Computed values

Within r²SCAN, Zn at the Σ3 symmetric tilt GB (coherent twin, plane (112), axis [1-10]) in bcc Mo (on Mo sites, solute coverage 8.22 atoms/nm²) is found to have a shortest Zn-Mo contact of 2.65 Å, a closest Zn-Zn approach of 2.73 Å, a Q$_{Bader}$ of solute Zn of -0.13 e and a Δδ$_{n}$ (normal expansion, relative to clean GB) of -0.09 Å.